- bare amorphous InGaZnO4, surface In atom (bonded to 4 O, and to Cl of the adsorbate; 1.2 Å below the adsorbate-free surface's top heavy atom) beside intact adsorbed MoO2Cl2, coverage 0.86 per nm²: r²SCAN+rVV10 (remark: one small patch, and a learned potential made the glass; partly dissociated, with a bond stretched by over 18%; at best metastable, as a reacted form is lower) distance from In to its nearest bonded O neighbour 1.97 Å, maximum bond distance r_max(In–O) 2.33 Å, r(In_surf–Cl_ads) 2.54 Å